Simulation summary

bare α-Al2O3(0001), surface Al atom (bonded to 3 O, and to N of the adsorbate; 0.3 Å above the adsorbate-free surface's top heavy atom; one of 3 alike) beside intact adsorbed Zr(NMe2)4, coverage 0.73 per nm²
functional: r2SCAN+rVV10
shortest bond length Al-O: 1.71 Å
longest bond length Al-O: 1.79 Å
bond length Al-N (to the adsorbate): 1.89 Å